Simulation summary

r2SCAN+rVV10//rev-vdW-DF2 predicts that the elementary step cyclo[C(C(C)(CH₃))CCC(CH₂)CHCH]* -> cyclo[C(C(C)(CH₃))CCC(CH)CHCH]* + H* on the Ru(0001) surface (remark: not checked against measurements) has a reaction energy with each species adsorbed separately of 0.37 eV.
optB88-vdW//rev-vdW-DF2 gives the reaction of adsorbed MoO₂Cl₂ with adsorbed Si(CH₃)₃ to form adsorbed MoO₂Cl and SiCl(CH₃)₃ on Mo(110) (remark: this method puts whole depositions too far uphill) a reaction energy with each species adsorbed separately of 1.05 eV.